Computed values

compound, case, functional, result
first transition state in the aqueous cleavage of the Si-Si bond of Si(OH)3-SiH2PH2 (a cluster model of phosphorus-doped silicon) by water, "3 further explicit waters, in pure water, associative path; at this point: Si-O forms", B3LYP-D4/C-PCM, "distance between the central Si and the leaving Si 2.338 Å; magnitude of the imaginary frequency ν‡ 90 1/cm; length of the forming Si–O bond 2.247 Å; ∠(forming bond, bond to LG) 84 deg"
first TS in HF2⁻-mediated Si-Si bond cleavage of the silicon cluster SiF3-SiH2OH in water, "3 further explicit waters, etchant at 1 mol/L, associative path; at this point: Si-F forms", B3LYP-D4/C-PCM, "distance between the central Si and the leaving Si 2.345 Å; magnitude of the imaginary frequency ν‡ 135 1/cm; length of the forming Si–F bond 2.259 Å; ∠(forming bond, bond to LG) 79 deg"
second transition state in the aqueous cleavage of the Si-Si bond of SiF3-SiH2PH2 (a cluster model of phosphorus-doped silicon) by F⁻, "3 further explicit waters, etchant at 1 mol/L, associative path; at this point: Si-O forms", B3LYP-D4/C-PCM, "distance between the central Si and the leaving Si 2.357 Å; magnitude of the imaginary frequency ν‡ 71 1/cm; length of the forming Si–O bond 2.522 Å; ∠(forming bond, bond to LG) 78 deg"
third transition state in the aqueous cleavage of the Si-Si bond of SiH2(SiH3)-SiH3 (a cluster model of silicon) by F⁻, "2 further explicit waters, etchant at 1 mol/L, associative path; at this point: Si-O forms and H transfer", B3LYP-D4/C-PCM, "distance between the central Si and the leaving Si 4.282 Å; magnitude of the imaginary frequency ν‡ 644 1/cm; length of the forming Si–O bond 2.123 Å; ∠(forming bond, bond to LG) 43 deg"